DFT results

transition-state theory on r2SCAN+rVV10 predicts that the reaction [C4H9O3P]H* + HfCp2Me2 → [C4H9O3P]Hf(C5H5)2Me* + CH4 (HfCp2Me2 = bis(cyclopentadienyl)dimethylhafnium) at a full inhibitor layer of butylphosphonic acid (bound by BuPO3H2 + OH* → PC4H10O3* + H2O; 3.4 per nm²) on amorphous SiO2 film surface with an areal OH density of 4.1/nm² (cell footprint 1.45 nm², gas pressure set to 10 Pa) (remark: not checked against measurements; one patch of a glass that a learned potential made; the slab has a lower form; with estimated vibrations) has a log10 of the net rate per site in s⁻¹ at 150 °C, ignoring competing reactions of -0.1, a log10 of the net rate per site in s⁻¹ at 250 °C, ignoring competing reactions of -0.4 and a log10 of the net rate per site in s⁻¹ at 350 °C, ignoring competing reactions of -0.6.